Computed values

Cl2 adsorbed on silanol-terminated α-cristobalite SiO2(101), 4.9 single (non-geminal) silanols per nm², 0.61 intact molecules per nm²
functional: RPBE-D3//r²SCAN+rVV10
remark: the same calculation in r2SCAN+rVV10 missed its lab check
adsorption energy (negative if bound): -0.25 eV

SiH3(NEt2) adsorbed on fluorinated α-Al2O3(0001), with 15.3 bridging F per nm², 0.73 intact molecules per nm²
functional: rev-vdW-DF2//r²SCAN+rVV10
remark: not checked against measurements
adsorption energy (negative if bound): -0.36 eV